Calculations on MgYScIn (F-43m) with SG4 yield a bulk modulus K of 60 GPa.